DFT results

HSE06+rVV10 on r2SCAN+rVV10 geometries gives one Fe atom on free-standing monolayer GaSe with one Se vacancy in the upper face (remark: the same calculation in r2SCAN+rVV10 missed its lab check) a binding energy (at its deepest site, against the free atom, positive if bound) of 3.48 eV, an energy relative to the free atom (at the transition state for passing through) of -1.08 eV, an energy relative to an adatom on the pristine sheet (at its deepest site) of -3.13 eV and an energy relative to an adatom on the pristine sheet (at the transition state for passing through) of -0.73 eV.
RPBE on r2SCAN+rVV10 geometries gives one V atom on free-standing monolayer 1H-MoS2 with two S vacancies, one in each face and as close as they can be (remark: the same calculation in r2SCAN+rVV10 missed its lab check) a binding energy (at its deepest site, against the free atom, positive if bound) of 3.37 eV, an energy relative to the free atom (at the transition state for passing through) of -0.71 eV, an energy relative to an adatom on the pristine sheet (at its deepest site) of -1.35 eV and an energy relative to an adatom on the pristine sheet (at the transition state for passing through) of 1.31 eV.
HSE06+rVV10 on r2SCAN+rVV10 geometries predicts that one Ca atom on substrate-free graphene with a hexagonal six-atom vacancy whose 6 undercoordinated edge atoms are exchanged for O (remark: the same calculation in r2SCAN+rVV10 missed its lab check) has a binding energy (at its deepest site, against the free atom, positive if bound) of 1.65 eV and an energy relative to an adatom on the pristine sheet (at its deepest site) of -0.75 eV.
HSE06+rVV10 on r2SCAN+rVV10 geometries gives Mn adatom on a free-standing 1T-PtS2 monolayer with a nearest-neighbour S divacancy across the layer, one vacancy in the top and one in the bottom face (remark: the same calculation in r2SCAN+rVV10 missed its lab check; the empty opening is metastable; a lower state that displaces an atom of the sheet isn't counted) a binding energy (at its deepest site, against the free atom, positive if bound) of 3.78 eV and an energy relative to an adatom on the pristine sheet (at its deepest site) of -1.44 eV.
rev-vdW-DF2 on r2SCAN+rVV10 geometries gives one ruthenium atom on a free-standing, defect-free graphene sheet (remark: the same calculation in r2SCAN+rVV10 missed its lab check) a binding energy (at its deepest site, against the free atom, positive if bound) of 1.83 eV and an energy relative to the free atom (at the transition state for passing through) of 5.47 eV.
PBEsol on rescaled r2SCAN geometries predicts that the Al_Cu + O_i defect complex in copper (Fm-3m, no. 225) (108-site supercell, 4.05 Å apart, sharing 1 host neighbour, O beside 6 Cu) (remark: not checked against measurements) has a binding energy (positive if they attract) of 0.020 eV.
RPBE on r2SCAN+rVV10 geometries predicts that one Fe atom on free-standing nanoporous graphene with a H-terminated one-ring pore (6 C atoms removed, 6 rim atoms each bonded to one H) (remark: the same calculation in r2SCAN+rVV10 missed its lab check) has a binding energy (at its deepest site, against the free atom, positive if bound) of 0.44 eV and an energy relative to an adatom on the pristine sheet (at its deepest site) of -0.46 eV.
RPBE on rescaled r2SCAN geometries gives the N-O pair (interstitial N and interstitial O) in CuAl2 (I4/mcm) (θ phase structure, 96-site supercell, 2.65 Å apart, sharing 2 host neighbours, N beside 4 Al, O beside 4 Al) (remark: not checked against measurements) a binding energy (positive if they attract) of 0.196 eV.
RPBE on r2SCAN+rVV10 geometries predicts that K adatom on free-standing single-layer hexagonal BN with a four-atom vacancy (one N plus its three nearest neighbours) whose 6 rim atoms are singly H-terminated (remark: the same calculation in r2SCAN+rVV10 missed its lab check) has a binding energy (at its deepest site, against the free atom, positive if bound) of -0.04 eV, an energy relative to the free atom (at the transition state for passing through) of 1.74 eV, an energy relative to an adatom on the pristine sheet (at its deepest site) of -0.04 eV and an energy relative to an adatom on the pristine sheet (at the transition state for passing through) of 1.67 eV.
PBEsol on rescaled r2SCAN geometries gives the complex of two aluminum atoms replacing two ruthenium atoms in ruthenium (P6_3/mmc, no. 194) (96-site supercell, 5.05 Å apart, on lattice sites 5.06 Å apart, sharing 1 host neighbour) (remark: the same calculation in r2SCAN missed its lab check on indium's pairs in Cu and Ag; the interaction reaches far, so further shells and periodic images may matter) a binding energy (positive if they attract) of 0.099 eV.
HSE06+rVV10 on r2SCAN+rVV10 geometries gives one K atom on free-standing monolayer 1H-WSe2 with a vacancy of one W and all its six Se neighbours (remark: the same calculation in r2SCAN+rVV10 missed its lab check; the empty opening is metastable) a binding energy (at its deepest site, against the free atom, positive if bound) of 3.47 eV, an energy relative to the free atom (at the transition state for passing through) of -2.72 eV, an energy relative to an adatom on the pristine sheet (at its deepest site) of -2.33 eV and an energy relative to an adatom on the pristine sheet (at the transition state for passing through) of -1.57 eV.
HSE06+rVV10 on r2SCAN+rVV10 geometries gives single Ca atom on free-standing monolayer 1H-MoS2 with a V_MoS6 vacancy complex (one Mo and its six S neighbours missing) (remark: the same calculation in r2SCAN+rVV10 missed its lab check; the empty opening is metastable) a binding energy (at its deepest site, against the free atom, positive if bound) of 5.41 eV, an energy relative to the free atom (at the transition state for passing through) of -4.87 eV, an energy relative to an adatom on the pristine sheet (at its deepest site) of -3.86 eV and an energy relative to an adatom on the pristine sheet (at the transition state for passing through) of -3.33 eV.
RPBE on r2SCAN+rVV10 geometries gives single Co atom on free-standing monolayer 1H-WSe2 with a single W vacancy (remark: the same calculation in r2SCAN+rVV10 missed its lab check) a binding energy (at its deepest site, against the free atom, positive if bound) of 6.53 eV and an energy relative to an adatom on the pristine sheet (at its deepest site) of -5.23 eV.
RPBE on r2SCAN+rVV10 geometries predicts that Ni adatom on a free-standing 1T-HfSe2 monolayer with a nearest-neighbour Se divacancy across the layer, one vacancy in the top and one in the bottom face (remark: the same calculation in r2SCAN+rVV10 missed its lab check; the empty opening is metastable) has a binding energy (at its deepest site, against the free atom, positive if bound) of 4.61 eV, an energy relative to the free atom (at the transition state for passing through) of -3.53 eV, an energy relative to an adatom on the pristine sheet (at its deepest site) of -1.12 eV and an energy relative to an adatom on the pristine sheet (at the transition state for passing through) of -0.04 eV.
RPBE on r2SCAN+rVV10 geometries predicts that single Cu atom on free-standing graphene with a C monovacancy (remark: the same calculation in r2SCAN+rVV10 missed its lab check) has a binding energy (at its deepest site, against the free atom, positive if bound) of 3.01 eV, an energy relative to the free atom (at the transition state for passing through) of -1.82 eV, an energy relative to an adatom on the pristine sheet (at its deepest site) of -3.11 eV and an energy relative to an adatom on the pristine sheet (at the transition state for passing through) of -1.92 eV.
rev-vdW-DF2 on r2SCAN+rVV10 geometries gives one Au atom on a suspended graphene membrane with a four-atom pore made by removing one C and the three atoms bonded to it (remark: the same calculation in r2SCAN+rVV10 missed its lab check) a binding energy (at its deepest site, against the free atom, positive if bound) of 1.26 eV and an energy relative to an adatom on the pristine sheet (at its deepest site) of -0.88 eV.